First-principles data

Q: What does vdW-DF-C09 give for pyrite PdN<sub>2</sub> (001) [No. 205] (7.3 Å thick) (remark: doubtful: it includes the strain energy of another functional's geometry)?
A: The surface formation energy is 0.2 J m⁻².

Q: What does HSE12+SOC give for YCu<sub>2</sub>Zn [No. 62]?
A: The calculated energy gap is 0.0 eV.

Q: What does DFT-LDA give for a neutral silicon vacancy defect (site 2 of 2) in NpSi<sub>3</sub> [No. 123] (supercell of 32 atoms)?
A: The electronic density of states near the Fermi level (within about 0.4 eV) is 1.278 states/eV per atom, the near-E<sub>F</sub> spin polarization is 1.30 % and the largest local magnetic moment (spin contribution) is 2.137 μB.

Q: What does MACE-MPA-0 (machine-learned potential) give for Zr2Ti4CrN7 [I4/mmm] (remark: not the ground state)?
A: The VRH shear modulus G is 109.2 GPa, the VRH-averaged elastic modulus E is 282.9 GPa, the C<sub>11</sub> is 392.6 GPa, the C<sub>12</sub> is 181.4 GPa, the C<sub>13</sub> is 132.0 GPa and the C<sub>33</sub> is 403.4 GPa.

Task: estimate the r2SCAN meta-GGA result for a substitutional iron impurity at the indium site in chalcopyrite AgInTe<sub>2</sub> (substituted fraction x = 1/10).
Answer: total spin moment per cell 5 μB and largest local magnetic moment (spin contribution) 3.637 μB

Task: estimate the PBEsol+DMFT result for a neutral Ag vacancy (site 2 of 2) in Ag2CuInS4 [I-4] (32-atom cell).
Answer: highest long-lived on-site d-electron moment in the paramagnetic (PM) phase 0.040 μB and largest unscreened (instantaneous) d-shell local moment 0.505 μB

Task: estimate the r2SCAN meta-GGA result for LaCu<sub>2</sub>Au [No. 63].
Answer: transverse sound velocity v<sub>t</sub> of the polycrystalline aggregate 1.643 km s⁻¹ and elastic Debye temperature θ<sub>D</sub> 202.1 K

Q: What does optB88-vdW give for a 2D form of PtSe<sub>2</sub>Br<sub>2</sub> [No. 12] (2 layers thick)?
A: The IP is 6.2 eV.

Task: estimate the DFT-LDA result for TiNiZnIn (110) [No. 216] (6.6 Å thick) (remark: doubtful: it includes the strain energy of another functional's geometry).
Answer: surface formation energy 1.5 J m⁻²

Q: What does HSE06 hybrid DFT give for As substituting for Te in Cu2InGaSe2Te2 [C2] (12.5% As)?
A: The calculated largest spacing between adjacent energy levels near the Fermi level is 0.874 eV and the calculated HOMO-LUMO gap is 0.000 eV.

Task: estimate the r2SCAN+D4 result for a neutral O interstitial in Li2SrSiO4 [I-42m] (32-atom cell, from the pure elements) (remark: doubtful: it includes the strain energy of another functional's geometry).
Answer: E<sub>form</sub> 1.5 eV

Q: What does DFT (PBEsol) give for AuAg<sub>5</sub> (10-10) [No. 189] (17.1 Å thick)?
A: The surface formation energy is 1.1 J m⁻².

Task: estimate the HISS+SOC result for the (010) surface of YScTe3 [P21/m] (8.4 Å film).
Answer: calculated E<sub>g</sub>^dir 1.857 eV

Q: What does DFT (PBEsol) give for Ta7W [Cmmm]?
A: The electronic density of states near the Fermi level (within about 0.4 eV) is 1.202 states/eV per atom.

Task: estimate the r2SCAN meta-GGA result for a 2D form of ZrP<sub>2</sub>O<sub>6</sub>F<sub>2</sub>.
Answer: IP 8.3 eV

Q: What does r2SCAN meta-GGA give for a neutral S vacancy (site 3 of 3) in BeLa3CrS7 [P63] (24-atom cell, from the pure elements) (remark: not the ground state)?
A: The E<sub>form</sub> is 2.9 eV.